Computed values

## second transition state in the aqueous cleavage of the Ge-Ge bond of Ge(OH)3-GeH3 (a cluster model of germanium) by OH⁻, 3 further explicit waters, etchant at 1 mol/L, associative path; at this point: Ge-Ge breaks
B3LYP-D4/C-PCM results
Ge–Ge distance to the leaving group: 3.388 angstrom
magnitude of the imaginary vibrational frequency: 66 cm⁻¹